Simulation summary

When the H3O⁺-promoted hydrolysis of the Si–N bond of the Si3N4 model cluster Si(NHSiH3)(OH)2-NHSiH3 in water (explicit solvation by 3 further H2O, 1 mol dm⁻³ etchant, by an associative mechanism) is calculated with LC-ωPBE-D3(BJ)/SMD//B3LYP-D4 (remark: this method missed its lab check; no saddle was found, so a constrained structure stands in for it), the G_rel of the 4th TS (Si–N bond-breaking step, 25 °C, separated reactants as reference) is 16.0 kJ mol⁻¹. We ran LC-ωPBE-D3(BJ)/SMD//B3LYP-D4 on the aqueous-phase reaction of HF2⁻ with SiH2(OH)-SiF3 (Si cluster model) that breaks the Si-Si bond (explicit solvation by 3 further H2O, 1 mol dm⁻³ etchant, by an associative mechanism) (remark: this method missed its lab check; in ωB97M-V/SMD it lies below a neighboring minimum, so is no barrier from that side) and found that its Gibbs free energy change at 25 °C from the separated reactants to transition state 4 (H-transfer step) is 4.1 kJ mol⁻¹. We ran ωB97M-V/C-PCM//B3LYP-D4 on the aqueous cleavage of the Si-O bond of Si(CH2Cl)(OH)2-OSiH3 (a cluster model of a low-k film or a silane's monolayer) by HF with H3O⁺ (3 further explicit waters, etchant at 1 mol/L, its parts already together, associative path) (remark: this method missed its lab check; the vibrations don't confirm a saddle) and found that its G_rel of the 4th TS (Si–O bond-breaking step, 25 °C, separated reactants as reference) is 39.0 kJ mol⁻¹. When the acid attack by aqueous H3O⁺ that hydrolyzes the Si-O bond of the Si oxynitride model cluster Si(NH2)(OH)2-OSiH3 (explicit solvation by 3 further H2O, 1 mol dm⁻³ etchant, by an associative mechanism) is calculated with LC-ωPBE-D3(BJ)/SMD//B3LYP-D4 (remark: this method missed its lab check), the G_rel of the 4th TS (Si–O bond-breaking step, 25 °C, separated reactants as reference) is 25.2 kJ mol⁻¹ and the Gibbs free energy of the product complex relative to the separated reactants at 25 °C is 12.8 kJ mol⁻¹. When the aqueous cleavage of the Si-N bond of Si(NHSiH3)2(OH)-NHSiH3 (a cluster model of silicon nitride) by water (helped by NH3) (3 further explicit waters, etchant at 1 mol/L, associative path) is calculated with ωB97M-V/SMD//B3LYP-D4 (remark: this method missed its lab check; in ωB97M-V/SMD it lies below a neighboring minimum, so is no barrier from that side), the G_rel of the 4th TS (Si–N bond-breaking step, 25 °C, separated reactants as reference) is 36.0 kJ mol⁻¹. We ran PBE0-D3(BJ)/SMD//B3LYP-D4 on the reaction of the F⁻ anion with the silicon nitride model compound Si(OH)3-NH2 to break the Si–N bond under aqueous conditions (1 further explicit water, etchant at 1 mol/L, associative path) (remark: this method missed its lab check; with so few waters the separated reactants lie too high, so the etchant seems too reactive) and found that its G_rel of the 4th TS (Si–N bond-breaking step, 25 °C, separated reactants as reference) is 4.7 kJ mol⁻¹ and its Gibbs free energy of the product complex relative to the separated reactants at 25 °C is -44.5 kJ mol⁻¹. We ran ωB97M-V/C-PCM//B3LYP-D4 on water attack facilitated by H3PO4(aq) on the SiN_x model cluster Si(NH2)2(OH)-N(SiH3)2 with rupture of the Si–N bond (explicit solvation by 3 further H2O, 1 mol dm⁻³ etchant, by an associative mechanism) (remark: this method missed its lab check; in ωB97M-V/SMD it lies below a neighboring minimum, so is no barrier from that side) and found that its Gibbs free energy change at 25 °C from the separated reactants to transition state 4 (H-transfer step) is -46.5 kJ mol⁻¹ and its Gibbs energy of the seventh transition state relative to the separated reactants (H transfer, 25 °C) is 4.9 kJ/mol. When the aqueous cleavage of the Si-N bond of Si(NH2)3-NHSiH3 (a cluster model of silicon nitride) by water (helped by acetic acid) (explicit solvation by 3 further H2O, 1 mol dm⁻³ etchant, by an associative mechanism) is calculated with r2SCAN-D4/SMD//B3LYP-D4 (remark: this method missed its lab check), the G_rel of the 4th TS (Si–N bond-breaking step, 25 °C, separated reactants as reference) is -13.5 kJ mol⁻¹ and the Gibbs free energy of the product complex relative to the separated reactants at 25 °C is -110.4 kJ mol⁻¹. When the aqueous cleavage of the Si-O bond of Si(OH)3-OSiH3 (a cluster model of SiO2) by water (helped by acetic acid) (explicit solvation by 3 further H2O, 1 mol dm⁻³ etchant, by an associative mechanism) is calculated with LC-ωPBE-D3(BJ)/SMD//B3LYP-D4 (remark: this method missed its lab check), the G_rel of the 4th TS (Si–O bond-breaking step, 25 °C, separated reactants as reference) is 77.9 kJ mol⁻¹ and the Gibbs free energy of the product complex relative to the separated reactants at 25 °C is 28.7 kJ mol⁻¹. We ran PBE0-D3(BJ)/SMD//B3LYP-D4 on the aqueous oxidation of the Si-H bond of Si(NH2)3-H (a cluster model of hydrogen-rich nitride or polysilazane) by H2O2 (with 3 extra water molecules treated explicitly, 1 mol L⁻¹ etchant, oxidation via a multistep mechanism) (remark: this method missed its lab check; in ωB97M-V/SMD it lies below a neighboring minimum, so is no barrier from that side) and found that its free energy of TS4 (2 hydrogen transfers) relative to the isolated reactants at 25 °C is 34.4 kJ mol⁻¹. We ran PBE0-D3(BJ)/SMD//B3LYP-D4 on the aqueous cleavage of the Si-N bond of SiF3-N(SiH3)2 (a cluster model of silicon nitride) by F⁻ (3 further explicit waters, etchant at 1 mol/L, associative path) (remark: this method missed its lab check) and found that its G_rel of the 4th TS (Si–N bond-breaking step, 25 °C, separated reactants as reference) is -19.5 kJ mol⁻¹ and its Gibbs free energy of the product complex relative to the separated reactants at 25 °C is -49.5 kJ mol⁻¹. When the wet-etch step in which aqueous HF2⁻ breaks the Ta-O bond of the Ta2O5 cluster model TaO(OH)2-OTaO(OH)2 (plus 3 explicit H2O, etchant conc. 1 M, route beginning with attachment of the incoming group to the metal) is calculated with ωB97M-V/SMD//B3LYP-D4 (remark: this method missed its lab check; no saddle was found, so a constrained structure stands in for it; includes the metal's uptake of water; the metal may hold too few waters; forms with a further bridge, which can be much lower, were left out), the G_rel of the 4th TS (Ta–O bond-breaking step, 25 °C, separated reactants as reference) is -75.3 kJ mol⁻¹. We ran PBE0-D3(BJ)/SMD//B3LYP-D4 on the wet-etch step in which NH3 in water breaks the Ge-O bond of Ge(OH)3-OSiH3 (cluster model of the oxide formed on SiGe) (explicit solvation by 3 further H2O, 1 mol dm⁻³ etchant, by an associative mechanism) (remark: this method missed its lab check; in ωB97M-V/SMD it lies below a neighboring minimum, so is no barrier from that side) and found that its G_rel of the 4th TS (Ge–O bond-breaking step, 25 °C, separated reactants as reference) is 52.6 kJ mol⁻¹. We ran ωB97M-V/C-PCM//B3LYP-D4 on the reaction of the F⁻ anion with the silicon nitride model compound Si(NH2)(OH)2-NH2 to break the Si–N bond under aqueous conditions (explicit solvation by 3 further H2O, 1 mol dm⁻³ etchant, by an associative mechanism) (remark: this method missed its lab check) and found that its G_rel of the 4th TS (Si–N bond-breaking step, 25 °C, separated reactants as reference) is 31.6 kJ mol⁻¹ and its Gibbs free energy of the product complex relative to the separated reactants at 25 °C is -11.8 kJ mol⁻¹. We ran PBE0-D3(BJ)/SMD//B3LYP-D4 on H3PO4-mediated Si–O bond scission in the SiO2 model cluster SiF3-OSi(OH)3 in water (explicit solvation by 3 further H2O, 1 mol dm⁻³ etchant, by an associative mechanism) (remark: this method missed its lab check) and found that its Gibbs free energy change at 25 °C from the separated reactants to transition state 4 (H-transfer step) is 43.1 kJ mol⁻¹, its ΔG of adduct intermediate IM4 with respect to the separate reactants at 25 °C is 40.8 kJ mol⁻¹, its relative Gibbs energy of transition state 5 (Si–O scission, 25 °C, separated reactants = 0) is 44.6 kJ mol⁻¹ and its Gibbs free energy of the product complex relative to the separated reactants at 25 °C is 12.6 kJ mol⁻¹. We ran ωB97M-V/C-PCM//B3LYP-D4 on the Si-N bond-breaking step for H-rich SiN_x:H or polysilazane (cluster model SiH2(NH2)-NHSiH3) reacting with the HF/H3O⁺ pair in water (reactants plus 3 explicit H2O, preformed etchant complex conc. 1 M, associative mechanism) (remark: this method missed its lab check; in ωB97M-V/SMD it lies below a neighboring minimum, so is no barrier from that side) and found that its Gibbs free energy change at 25 °C from the separated reactants to transition state 4 (H-transfer step) is -79.2 kJ mol⁻¹. When the aqueous cleavage of the Si-O bond of SiF3-OGe(OH)3 (a cluster model of SiGe's oxide) by HF (3 further explicit waters, etchant at 1 mol/L, associative path) is calculated with r2SCAN-D4/SMD//B3LYP-D4 (remark: this method missed its lab check; in ωB97M-V/SMD it lies below a neighboring minimum, so is no barrier from that side), the Gibbs free energy change at 25 °C from the separated reactants to transition state 4 (H-transfer step) is 1.9 kJ mol⁻¹. We ran r2SCAN-D4/SMD//B3LYP-D4 on the aqueous cleavage of the Si-N bond of SiF3-NH2 (a cluster model of silicon nitride) by HF (3 further explicit waters, etchant at 1 mol/L, associative path) (remark: this method missed its lab check) and found that its Gibbs energy of the fourth transition state relative to the separated reactants (Si-N breaks and 3 H transfers, 25 °C) is -15.1 kJ/mol and its Gibbs free energy of the product complex relative to the separated reactants at 25 °C is -98.4 kJ mol⁻¹. When the aqueous cleavage of the Si-N bond of Si(NH2)(OH)2-NH2 (a cluster model of silicon nitride) by water (3 further explicit waters, in pure water, associative path) is calculated with PBE0-D3(BJ)/SMD//B3LYP-D4 (remark: this method missed its lab check), the G_rel of the 4th TS (Si–N bond-breaking step, 25 °C, separated reactants as reference) is 0.2 kJ mol⁻¹ and the Gibbs free energy of the product complex relative to the separated reactants at 25 °C is -45.2 kJ mol⁻¹. We ran PBE0-D3(BJ)/SMD//B3LYP-D4 on the aqueous cleavage of the Si-N bond of Si(NH2)2(OH)-NHSiH3 (a cluster model of silicon nitride) by H2SO4 (3 further explicit waters, etchant at 1 mol/L, its parts already together, associative path) (remark: this method missed its lab check; in ωB97M-V/SMD it lies below a neighboring minimum, so is no barrier from that side) and found that its Gibbs free energy change at 25 °C from the separated reactants to transition state 4 (H-transfer step) is -78.2 kJ mol⁻¹. When the reaction of the F⁻ anion with the silicon nitride model compound Si(NH2)F2-N(SiH3)2 to break the Si–N bond under aqueous conditions (explicit solvation by 3 further H2O, 1 mol dm⁻³ etchant, by an associative mechanism) is calculated with ωB97M-V/SMD//B3LYP-D4 (remark: this method missed its lab check), the Gibbs free energy of TS4 (Si–N cleavage and H transfer) relative to the separated reactants at 25 °C is 30.8 kJ mol⁻¹ and the Gibbs free energy of the product complex relative to the separated reactants at 25 °C is -32.3 kJ mol⁻¹. When the aqueous cleavage of the Si-O bond of SiF3-OSiH3 (a cluster model of SiO2) by HF with H3PO4 (3 further explicit waters, etchant at 1 mol/L, its parts already together, associative path) is calculated with LC-ωPBE-D3(BJ)/SMD//B3LYP-D4 (remark: this method missed its lab check), the Gibbs free energy of TS4 (Si–O cleavage and H transfer) relative to the separated reactants at 25 °C is 33.1 kJ mol⁻¹ and the Gibbs free energy of the product complex relative to the separated reactants at 25 °C is 19.2 kJ mol⁻¹. We ran PBE0-D3(BJ)/SMD//B3LYP-D4 on the aqueous etching reaction in which HF acts with HCl to split the Si–N bond of Si(NHSiH3)2F-NHSiH3 (a model cluster for Si3N4) (reactants plus 3 explicit H2O, preformed etchant complex conc. 1 M, associative mechanism) (remark: this method missed its lab check; in ωB97M-V/SMD it lies below a neighboring minimum, so is no barrier from that side) and found that its Gibbs free energy change at 25 °C from the separated reactants to transition state 4 (H-transfer step) is -25.8 kJ mol⁻¹. When the aqueous cleavage of the Si-O bond of Si(OH)2F-OSiH3 (a cluster model of SiO2) by water (helped by H3PO4) (3 further explicit waters, etchant at 1 mol/L, associative path) is calculated with DLPNO-CCSD(T)/CBS//B3LYP-D4 plus ωB97M-V/SMD solvation (remark: this method missed its lab check), the G_rel of the 4th TS (Si–O bond-breaking step, 25 °C, separated reactants as reference) is 60.9 kJ mol⁻¹ and the Gibbs free energy of the product complex relative to the separated reactants at 25 °C is 34.3 kJ mol⁻¹. We ran r2SCAN-D4/SMD//B3LYP-D4 on H3PO4-mediated hydrolytic scission of the Si–O bond in aqueous Si(OH)3-OGa(OH)2(H2O) (a molecular model of gallium silicate) (explicit solvation by 3 further H2O, 1 mol dm⁻³ etchant, by an associative mechanism) (remark: this method missed its lab check; includes the metal's uptake of water; the metal may hold too few waters; forms with a further bridge, which can be much lower, were left out) and found that its G_rel of the 4th TS (Si–O bond-breaking step, 25 °C, separated reactants as reference) is 43.1 kJ mol⁻¹ and its Gibbs free energy of the product complex relative to the separated reactants at 25 °C is -16.3 kJ mol⁻¹. When the combined attack of HF(aq) and H3O⁺(aq) that cleaves the Si–N bond in silicon nitride modeled as the cluster Si(NHSiH3)2F-NHSiH3 (reactants plus 3 explicit H2O, preformed etchant complex conc. 1 M, associative mechanism) is calculated with PBE0-D3(BJ)/SMD//B3LYP-D4 (remark: this method missed its lab check; in ωB97M-V/SMD it lies below a neighboring minimum, so is no barrier from that side), the Gibbs free energy change at 25 °C from the separated reactants to transition state 4 (H-transfer step) is -32.7 kJ mol⁻¹. When the aqueous cleavage of the Si-O bond of Si(NH2)2(OH)-OSiH3 (a cluster model of silicon oxynitride) by HF with H3O⁺ (3 further explicit waters, etchant at 1 mol/L, its parts already together, associative path) is calculated with ωB97M-V/SMD//B3LYP-D4 (remark: this method missed its lab check; in ωB97M-V/SMD it lies below a neighboring minimum, so is no barrier from that side), the free energy of TS4 (2 hydrogen transfers) relative to the isolated reactants at 25 °C is -82.9 kJ mol⁻¹ and the Gibbs free energy of TS5 (H transfer) relative to the separated reactants at 25 °C is -85.2 kJ mol⁻¹. We ran PBE0-D3(BJ)/SMD//B3LYP-D4 on the NH3-aided aqueous reaction of water with the InAs model cluster In(OH)2(H2O)-AsH2 that breaks the In–As bond (plus 3 explicit H2O, etchant conc. 1 M, route beginning with attachment of the incoming group to the metal) (remark: this method missed its lab check; in ωB97M-V/SMD it lies below a neighboring minimum, so is no barrier from that side; includes the metal's uptake of water; the metal may hold too few waters) and found that its G_rel of the 4th TS (In–As bond-breaking step, 25 °C, separated reactants as reference) is 44.4 kJ mol⁻¹. We ran PBE0-D3(BJ)/SMD//B3LYP-D4 on the aqueous cleavage of the Si-O bond of SiF3-OSi(CH3)3 (a cluster model of a silylated oxide or low-k film) by acid hydrolysis with H3O⁺ (explicit solvation by 3 further H2O, 1 mol dm⁻³ etchant, by an associative mechanism) (remark: this method missed its lab check; the vibrations don't confirm a saddle) and found that its G_rel of the 4th TS (Si–O bond-breaking step, 25 °C, separated reactants as reference) is 75.1 kJ mol⁻¹. When the aqueous cleavage of the Si-Ge bond of SiF3-GeH3 (a cluster model of SiGe) by F⁻ (3 further explicit waters, etchant at 1 mol/L, associative path) is calculated with ωB97M-V/C-PCM//B3LYP-D4 (remark: this method missed its lab check), the free energy of TS4 (2 hydrogen transfers) relative to the isolated reactants at 25 °C is -4.7 kJ mol⁻¹ and the Gibbs free energy of the product complex relative to the separated reactants at 25 °C is -127.6 kJ mol⁻¹. When aqueous-phase F⁻-induced Si–O cleavage of the borosilicate glass model SiF3–OB(OH)2 (explicit solvation by 3 further H2O, 1 mol dm⁻³ etchant, by an associative mechanism) is calculated with PBE0-D3(BJ)/SMD//B3LYP-D4 (remark: this method missed its lab check), the G_rel of the 4th TS (Si–O bond-breaking step, 25 °C, separated reactants as reference) is -13.0 kJ mol⁻¹ and the Gibbs free energy of the product complex relative to the separated reactants at 25 °C is -39.1 kJ mol⁻¹. We ran ωB97M-V/SMD//B3LYP-D4 on the aqueous oxidation of the Ge-Si bond of Ge(OH)2F-SiH3 (a cluster model of SiGe) by HO2⁻ (3 further explicit waters, etchant at 1 mol/L, multistep oxidation) (remark: this method missed its lab check) and found that its Gibbs energy of the fourth transition state relative to the separated reactants (Si-O forms and 2 H transfers, 25 °C) is -23.4 kJ/mol, its Gibbs energy of the fourth intermediate relative to the separated reactants (with the bond broken and nothing in its place, 25 °C) is -58.3 kJ/mol, its Gibbs energy of the fifth transition state relative to the separated reactants (Si-O breaks and H transfer, 25 °C) is -53.8 kJ/mol, its Gibbs energy of the fifth intermediate relative to the separated reactants (with the bond broken and nothing in its place, 25 °C) is -98.1 kJ/mol, its Gibbs energy of the sixth transition state relative to the separated reactants (Ge-O forms, O-O breaks and H transfer, 25 °C) is -13.6 kJ/mol and its Gibbs free energy of the product complex relative to the separated reactants at 25 °C is -490.8 kJ mol⁻¹.